formula; system; functional; remark; ¹¹⁵In isotropic hyperfine coupling constant [MHz]; smallest-magnitude eigenvalue of the In-115 hyperfine matrix [MHz]; intermediate-magnitude principal value of the ¹¹⁵In hyperfine tensor [MHz]; ¹¹⁵In hyperfine coupling tensor principal component (largest in magnitude) [MHz]
InGaZnO4 (amorphous, quench rate = 3 K/ps); "In atom (neighbours O at 2.10, 2.16, 2.19, 2.25, 2.25 and 2.43 Å; nearest metal In at 3.10 Å; 2.49 Å from the defect) at interstitial H (charge 0; as H on metal; nearest metals Zn at 1.8 Å, Zn at 1.9 Å, In at 2.5 Å, Ga at 2.8 Å and Zn at 3.4 Å)"; LAK on r²SCAN geometries; "a learned potential made the glass; the structure isn't a minimum in HSE06; the isotropic part lacks core polarization; this form is never the stable one in HSE06"; -78.0; -76.7; -77.3; -80.0